{"formula": "SnBeAs2", "sg": "R3m", "case": "In substitutional on Sn, 1 in 7", "xc": "GGA-PBE", "substitution energy [eV]": 0.1}
{"formula": "Al3In2P4As", "sg": "Cm", "case": "Cd substitutional on In, 1 in 6", "xc": "DFT-LDA", "remark": "doubtful: it includes the strain energy of another functional's geometry", "substitution energy [eV]": 1.1}
{"formula": "ScBaGeH", "sg": "P-6m2", "case": "Cs substitutional on Ba, 1 in 8", "xc": "PW91", "remark": "doubtful: it includes the strain energy of another functional's geometry", "substitution energy [eV]": 1.8}
{"formula": "GaAlPSb", "sg": "R3m", "case": "Ge substituting for Al, 1 in 7", "xc": "GGA-PBE", "remark": "doubtful: it includes the strain energy of another functional's geometry", "substitution energy [eV]": 1.0}
{"formula": "WHfCGe", "sg": "R3m", "case": "N substitutional on C, 1 in 7", "xc": "r2SCAN meta-GGA", "substitution energy [eV]": -0.4}
{"formula": "TiHfN", "sg": "Cmmm", "case": "C substitutional on N (next to 4 Hf and 2 Ti), 1 in 8", "xc": "SevenNet-0 (machine-learned potential)", "substitution energy [eV]": 1.8}
{"formula": "AlScO3", "sg": "R3c", "case": "Ge substitutional on Al, 1 in 8", "xc": "GGA-PBEsol", "substitution energy [eV]": 5.8}
{"formula": "Al2MgO4", "sg": "R3m", "case": "Hg substitutional on Al (4-fold site), 1 in 8", "xc": "DFT-LDA", "remark": "doubtful: it includes the strain energy of another functional's geometry", "substitution energy [eV]": 8.1}
{"formula": "CuAgS", "sg": "Cmcm", "case": "Ni substitutional on Cu, 1 in 8", "xc": "LAK", "remark": "doubtful: it includes the strain energy of another functional's geometry", "substitution energy [eV]": 0.4}
{"formula": "Pd", "sg": "Fm-3m", "case": "Au at a substitutional site, 1 in 27", "xc": "SevenNet-l3i5 (machine-learned potential)", "substitution energy [eV]": -0.3}
{"formula": "ZrHf2S2Se4", "sg": "Cm", "case": "As substitutional on Se (site 4 of 4), 1 in 12", "xc": "PBE+D3(BJ)", "substitution energy [eV]": 2.1}
{"formula": "ordered AlP0.4As0.6", "sg": "R3m", "case": "Si substitutional on Al (site 3 of 5), 1 in 15", "xc": "PBEsol+D3(BJ)", "remark": "doubtful: it includes the strain energy of another functional's geometry", "substitution energy [eV]": 1.5}
{"formula": "GeBi2Te4", "sg": "R3m", "case": "Si substitutional on Bi (site 2 of 2), 1 in 8", "xc": "MACE-MPA-0 (machine-learned potential)", "remark": "doubtful: it includes the strain energy of another functional's geometry", "substitution energy [eV]": 1.0}
{"formula": "Sn2GeSTe2", "sg": "P3m1", "case": "Ga substitutional on Ge, 1 in 4", "xc": "PET-OMAD-S (machine-learned potential)", "substitution energy [eV]": -0.2}
{"formula": "SrRuO3", "sg": "Imma", "case": "K substituting for Sr, 1 in 6", "xc": "GGA-PBEsol", "substitution energy [eV]": 3.0}
{"formula": "GeFe2O4", "sg": "I41/amd", "case": "Sb substituting for Ge, 1 in 4", "xc": "vdW-DF2", "remark": "doubtful: it includes the strain energy of another functional's geometry", "substitution energy [eV]": 1.7}
{"formula": "Nb2LiNaO6", "sg": "R3", "case": "Ta substitutional on Nb (site 2 of 2), 1 in 8", "xc": "GGA-PBE", "remark": "doubtful", "substitution energy [eV]": -0.5}
{"formula": "YKC4", "sg": "C2/m", "case": "Ca substitutional on Y, 1 in 6", "xc": "RPBE", "remark": "doubtful: it includes the strain energy of another functional's geometry", "substitution energy [eV]": 2.6}
{"formula": "SnSSe", "sg": "P3m1", "case": "N substitutional on S (site 1 of 2), 1 in 8", "xc": "PBE+D3(BJ)", "substitution energy [eV]": 3.0}
{"formula": "ordered TiSi0.5Ge0.5", "sg": "Pmmm", "case": "Al substitutional on Ge, under -1.2% of biaxial strain in the (100) plane (on the ordered crystal's own axes), 1 in 8", "xc": "SevenNet-0 (machine-learned potential)", "substitution energy [eV]": -0.6}
{"formula": "ordered SnS0.5Se1.5", "sg": "P2/m", "case": "Cl substitutional on S, 1 in 4", "xc": "PBE+D3(BJ)", "substitution energy [eV]": -0.6}
{"formula": "BiHgCa", "sg": "F-43m", "case": "Mg substitutional on Hg, 1 in 8", "xc": "PET-MAD-S 1.6 (machine-learned potential)", "substitution energy [eV]": 0.0}
{"formula": "SiGe", "sg": "Imm2", "case": "Sn substituting for Ge (site 3 of 3), 1 in 15", "xc": "DFT-LDA", "remark": "doubtful: it includes the strain energy of another functional's geometry", "substitution energy [eV]": 0.4}
{"formula": "2H-WS2", "sg": "P63/mmc", "case": "Sb substitutional on S, under +2.4% of biaxial strain in the (0001) plane, 1 in 16", "xc": "DFT-LDA", "remark": "doubtful: it includes the strain energy of another functional's geometry", "substitution energy [eV]": 2.6}
{"formula": "PdSr2O3", "sg": "Immm", "case": "F substitutional on O (next to 1 Pd), 1 in 15", "xc": "r2SCAN meta-GGA", "substitution energy [eV]": -1.2}
{"formula": "TiTaRu2", "sg": "P4/mmm", "case": "Nb substituting for Ti, 1 in 8", "xc": "GGA-PBEsol", "substitution energy [eV]": 1.3}
{"formula": "AlIn3PAs3", "sg": "P3m1", "case": "Cd substitutional on In (site 3 of 3), 1 in 12", "xc": "PET-MAD-S 1.6 (machine-learned potential)", "substitution energy [eV]": 0.7}
{"formula": "ordered Ga0.5Al0.5Sb", "sg": "Cm", "case": "Cd substitutional on Al, under -1.5% of biaxial strain in the (11-20) plane, 1 in 8", "xc": "GGA-PBE", "substitution energy [eV]": 0.7}
{"formula": "Heusler AlMn2V", "case": "In substitutional on Al, 1 in 8", "xc": "AM05", "remark": "doubtful: it includes the strain energy of another functional's geometry", "substitution energy [eV]": 1.8}
{"formula": "GaIn4As2Sb3", "sg": "Cm", "case": "Pb substitutional on In (site 3 of 4), 1 in 12", "xc": "DFT-LDA", "remark": "doubtful: it includes the strain energy of another functional's geometry", "substitution energy [eV]": 0.8}
{"formula": "InGa2AsSb2", "sg": "P3m1", "case": "Sn substitutional on Sb (next to 1 Ga and 3 In), 1 in 8", "xc": "MACE-MPA-0 (machine-learned potential)", "substitution energy [eV]": 0.5}
{"formula": "Ba3P4", "sg": "Cc", "case": "La substitutional on Ba (site 2 of 2), 1 in 12", "xc": "r2SCAN+rVV10", "substitution energy [eV]": 0.0}